DFT results

| Formula | Method | Remark | net magnetic moment μ [μB/atom] |
|---|---|---|---|
| half-Heusler BiHoNi | r²SCANh | 4f moments left out | 0.00 |